Calculated properties

compound  system  functional  remark  net Cu deposition per ALD cycle at 300 °C [atoms/nm²]  net Cu deposition per ALD cycle at 400 °C [atoms/nm²]
thermal ALD of Cu on Cu(111) from [Cu(Me-amd)]2, then N2H4  doses: 10 Pa for 2 s then 100 Pa for 10 s, with 5 s purges, Me-amd: N,N'-dimethylacetamidinate  a mean-field microkinetic model on optB88-vdW//rev-vdW-DF2 (worse than guessing on published processes)  this model missed its lab check; the precursor already loosens a ligand as it lands; the model has no sink for the precursor's carbon, so any that stays limits growth; unlimited, CVD-like growth from an endless supply of gas  5700  170000